Calculated properties

Task: estimate the rev-vdW-DF2 result for the band of the bend of OH bonded to Hf and Si (mixed with the Si-O stretch of OH bonded to Si; one mode per cell) at the reacting site after the step O-Hf(OMe)3* → O-HfH(OMe)2* + H2C=O (earlier: Hf(OMe)4 monomer binds at O-H and loses OMe as MeOH) on α-cristobalite SiO2(101) surface with 4.9 single silanol groups per nm² (cell area 1.6 nm²) (remark: not checked against measurements; the product may have lower forms).
Answer: infrared intensity (per cell, field normal to the surface) 16 km/mol